Calculated properties

crystal & symmetry & method & superconducting critical temperature T$_{c}$ from the isotropic Eliashberg equations [K] & lab value \\
\hline
tetragonal yttrium palladium silicide YPdSi$_{3}$ & I4mm, #107 & isotropic Eliashberg theory in PBEsol & 4.3 & - \\
cubic ZrTc$_{2}$ intermetallic & Fd$\bar{3}$m, #227 & isotropic Eliashberg theory in r²SCAN & 20.2 & ZrTc2 (C14, P63/mmc): superconducting temperature 7.6 K \\